Calculated properties

We ran DFT-r2SCAN on IrFe8 [I4/mmm, tetragonal] (remark: doubtful: it relaxed to a cell whose proportions differ from the given one's by over 8%) and found that its DOS near EF (about ±0.2 eV) is 0.680 states/eV per atom, its spin polarisation of the electronic states near the Fermi level is -55.35 % and its largest local magnetic moment (spin contribution) is 2.944 μB.
When RbCdInCl6 [P312, trigonal] is calculated with PET-MAD-S 1.6+D3(BJ) (machine-learned potential), the min. optical phonon freq. at Γ (imag. as negative) is 45.77 cm-1.